bare Ru(0001), surface Ru atom (bonded to H and 9 Ru; level with the adsorbate-free surface's top heavy atom; one of 2 alike) beside reacted PhSH (split into C6H5S (on Ru) and H (on Ru)), coverage 0.99 per nm²
functional: PBEsol ΔSCF on r2SCAN+rVV10 geometries
remark: its lab check passed, but had no case like this; other products may be lower
Ru 3d5/2 core-level binding energy relative to EF (calibrated against one experimental peak): 279.61 eV
Ru 3d5/2 core-level shift with respect to the substrate line: -0.38 eV